DFT results

With optB88-vdW//r²SCAN+rVV10, we obtain for the reaction OctSH → C8H17S* + H* (by S-H scission; OctSH = 1-octanethiol) on amorphous Al2O3 with 7.2×10¹⁴ OH/cm² (2.22 nm² periodic slab model) (remark: r2SCAN+rVV10 missed its lab check on barriers; one patch of a glass that a learned potential made; the slab has a lower form) an activation barrier (from the adsorbed state) of 0.70 eV and a transition-state energy (relative to the separated reactants) of -0.80 eV.

With HSE06 on r²SCAN geometries, we obtain for an In atom (bonded to 5 O at 2.09 to 2.26 Å) in amorphous oxide with a metal composition of In:Ga:Zn = 10:1:1 (quenched structure 2, no defects) (remark: such values missed their lab check, which had only other elements; a learned potential made the glass) a quadrupole coupling C_Q of ¹¹⁵In of 352 MHz.